Simulation summary

At the DFT (PBEsol) level, a neutral vacancy on the hafnium sublattice in ordered Hf0.5Ti0.5Rh3 [P4/mmm] (32-atom cell) shows a density of states within about 0.4 eV of the Fermi level of 0.982 states/eV per atom.
According to rev-vdW-DF2, a neutral vacancy on the selenium sublattice (site 2 of 2) in a sheet of Zr3S2Se4 (27-atom cell, from the pure elements) (remark: doubtful: it includes the strain energy of another functional's geometry) has a formation energy of 2.78 eV.
At the hybrid DFT (HSE06) level, a neutral vacancy on the lanthanum sublattice (site 1 of 2) in Ca3La3Pd4 intermetallic [C2] (30-atom cell) shows a density of states within about 0.4 eV of the Fermi level of 0.511 states/eV per atom.
According to r2SCAN+rVV10, a sheet of PtSnNb2S8 [Pm] (2 layers) has a mean distance to the nearest neighbour of 2.440 Å, a height between the outermost atoms of 8.883 Å and a mean spacing of the layers of 5.726 Å.